Calculated properties

## GeNb$_{2}$O$_{6}$ [C2/c], holes
r²SCAN + spin-orbit coupling results
Seebeck coefficient at 600 K (doping 1e+18 per cm³): 704 μV/K
Seebeck coefficient at 600 K (doping 1e+19 per cm³): 506 μV/K
Seebeck coefficient at 600 K (doping 1e+20 per cm³): 308 μV/K
Seebeck coefficient at 600 K (doping 1e+21 per cm³): 119 μV/K

## Wadsley–Roth Nb$_{12}$WO$_{33}$, mobile electrons
r²SCAN + spin-orbit coupling results
Seebeck coefficient at 600 K (doping 1e+18 per cm³): -595 μV/K
Seebeck coefficient at 600 K (doping 1e+19 per cm³): -397 μV/K
Seebeck coefficient at 600 K (doping 1e+20 per cm³): -206 μV/K
Seebeck coefficient at 600 K (doping 1e+21 per cm³): -66 μV/K